Task: estimate the r²SCAN result for the (010) surface of ZrTi2N3 (space group Immm) (8.8 Å film).
Answer: E$_{vac}$ − E$_{F}$ 2.45 eV